Computed values

[PET-OMat-S (machine-learned potential)] Pt2Ni3GeSi3 (Amm2): G_VRH = 29.24 GPa, modulus of elasticity (Hill average) = 82.74 GPa, max. Γ phonon freq. (computed cell) = 379.2 1/cm, Poisson's ratio (Hill) = 0.415, aggregate compressional wave velocity VP = 4.479 km/s, transverse elastic wave velocity in the polycrystal = 1.709 km/s
[DFT (PBEsol)] (110) In3NP2 surface (Cmc2_1), 11.5 Å film: surface energy γ = 0.59 J/m2
[DFT (PBEsol)] V2Co5Ni (I4/mmm): Poisson's ratio (Hill) = 0.254, aggregate compressional wave velocity VP = 7.208 km/s, transverse elastic wave velocity in the polycrystal = 4.140 km/s, Debye characteristic temperature from elastic data = 625.6 K
[DFT (r2SCAN)] Sc5IrZn4 (P4/mmm), Mg_{Sc} (site 1 of 3), 1 in 20: unit cell dimension a = 3.290 Å, c lattice constant = 16.61 Å, ⟨dNN⟩ (dopant site, 8-fold coordination) = 2.809 Å, change in average atomic volume = -0.485 %